Simulation summary

- TaSn4Se10 (space group P-3m1, #164): vdW-DF3-opt2 (remark: doubtful: the cell's symmetry or starting geometry may have kept it from a lower structure) electronic DOS in a window of about ±0.4 eV centered on the Fermi energy 0.209 states/eV per atom
- ZrSe2Br2 (space group C2/m, #12), V_Se (q = 0) defect (site 2 of 2), 30-atom cell, from the pure elements: BEEF-vdW formation energy 0.25 eV
- Hf2Se3Te (space group Pm, #6): HSE06+D3(BJ) computed largest energy gap near the Fermi level 0.470 eV, computed HOMO-LUMO gap 0.470 eV
- MgPt5Pd2 (space group I4/mmm), (100) surface, 3.9 Å film: r2SCAN (remark: doubtful) electronic DOS in a window of about ±0.2 eV centered on the Fermi energy 1.168 states/eV per atom
- Y3C2(11-20) surface (space group P-3m1, #164), 7.2 Å film: HSE06 (remark: doubtful: it includes the strain energy of another functional's geometry) surface energy σ 1.44 J m-2
- Nb4O5 (space group P42/nmc): PBEsol electronic DOS in a window of about ±0.4 eV centered on the Fermi energy 0.310 states/eV per atom
- cotunnite-type MnF2 (space group Pnma, #62), V_F (q = 0) defect (3-fold site), 24-atom cell: HSE06 (remark: not the ground state) computed largest energy gap near the Fermi level 2.800 eV, computed HOMO-LUMO gap 0.788 eV, total magnetic moment per cell 39 μ_B, largest atomic spin magnetic moment 4.664 μ_B [measured: undoped MnF2 (rutile, P42/mnm): band gap = 9.0 eV]
- Cu3PS4 (space group P-43m, #215), P_Cu (q = 0) defect, 32-atom cell, from the pure elements: PBEsol formation energy 1.75 eV
- Ba2GaSn6 (space group Fm-3m), Al substituting for Ga, 1 in 4: PET-MAD-S 1.6 (machine-learned potential) substitution energy 0.26 eV
- Ti3IrPdIn3 (space group P-6, #174), Mn_Ti defect, 1 in 9: PBEsol substitution energy 1.35 eV
- CuAu-ordered CuInS2, Ni_In defect, 1 in 8: r2SCAN substitution energy 1.19 eV
- CoNi3(110) surface (space group P4/mmm, #123), 3.5 Å film: vdW-DF2 electronic DOS in a window of about ±0.2 eV centered on the Fermi energy 1.514 states/eV per atom, near-E_F spin polarization -78.23 %, largest atomic spin magnetic moment 1.865 μ_B
- TiNbV4 (space group F-43m, #216), neutral vanadium-on-Nb antisite, 24-atom cell: LAK electronic DOS in a window of about ±0.4 eV centered on the Fermi energy 1.750 states/eV per atom
- Ge5Si7 (space group P2, #3), Ge_i (q = 0) defect, 48-atom cell, Ge-rich: SevenNet-l3i5 (machine-learned potential) formation energy 3.29 eV
- Nd2CN2O2 (space group P-3m1), (11-20) surface, 3.8 Å film: PBEsol ionization potential 3.40 eV
- Ir2MnTe6, film, in (010) orientation,, about 8 Å thick (on the ordered crystal's own axes), with Rh for the outermost Ir: LDA work function 4.83 eV
- Ag2TeI6 (space group P-31m, #162), free-standing 2D crystal, 2 layers: HSE06+D3 EA 4.19 eV
- CoNi2Zn(10-10) surface (space group R-3m, #166), 5.1 Å film: r2SCAN mean nearest-neighbor separation 2.407 angstrom, slab thickness d between the centres of the outermost atoms 4.529 angstrom, minimum nearest-neighbour distance 2.354 angstrom
- SrSnO3 (space group Imma): rSCAN computed largest energy gap near the Fermi level 2.546 eV, computed HOMO-LUMO gap 2.546 eV [measured: SrSnO3 (orthorhombic perovskite, Pnma): band gap = 4.27 eV (indirect)]
- KFeAgF6 (space group C2), neutral F vacancy (site 1 of 3), 27-atom cell, from the pure elements: PBEsol formation energy 2.18 eV
- LaAuGe (space group P63/mmc, #194): r2SCAN electronic DOS in a window of about ±0.4 eV centered on the Fermi energy 0.448 states/eV per atom
- CaScTaIr2, (100) film, about 9 Å thick, with Ru for the outermost Ir: HSE06 computed band gap 0.00 eV
- Ta3MoRh2Co2 (space group Fmm2, #42): PET-OMat-S (machine-learned potential) maximum zone-centre phonon frequency ω_max of the modelled cell 231.5 1/cm, mixing energy relative to Mo2RhCo and Ta2RhCo in the Pmmm structure -5.657 meV per atom
- Hf4Zr4C7N (space group Cm): r2SCAN a-axis lattice constant 5.714 angstrom, b 3.299 angstrom, lattice constant c 21.61 angstrom
- Co2B (space group I4/mcm, #140), P_B defect, 25% P: HISS electronic DOS in a window of about ±0.4 eV centered on the Fermi energy 0.203 states/eV per atom, near-E_F spin polarization 14.84 %, total magnetic moment per cell 11.97 μ_B, largest atomic spin magnetic moment 1.651 μ_B
- V4C2PS (space group P-6m2), (11-20) surface, 6.1 Å film: LDA work function 5.25 eV
- Sc3CoGa3Ge2 (space group P31m, #157), Cu_Ge defect, 1 in 6: revTPSS electronic DOS in a window of about ±0.4 eV centered on the Fermi energy 0.353 states/eV per atom
- CaCrF5 (space group C2/m, #12), Fe_Cr defect (site 1 of 2), 1 in 4: HSE06 computed largest energy gap near the Fermi level 3.771 eV, computed HOMO-LUMO gap 3.771 eV, total magnetic moment per cell 2 μ_B, largest atomic spin magnetic moment 4.366 μ_B
- Ag4Al (space group I4/m), (110) surface, 4.5 Å film: HSE06 (remark: doubtful) electronic DOS in a window of about ±0.2 eV centered on the Fermi energy 0.237 states/eV per atom
- Ti2WB2 (space group P4/mbm, #127): PBEsol formation enthalpy -0.70 eV atom⁻¹
- ZrPd4Zn5(110) surface (space group P4/mmm, #123), 4.3 Å film: HSE12s computed band gap 0.00 eV
- Nb3W4 (space group R3, #146), W_Nb (q = 0) defect, 35-atom cell, Nb-rich: HSE06 (remark: doubtful: it includes the strain energy of another functional's geometry) formation energy -0.01 eV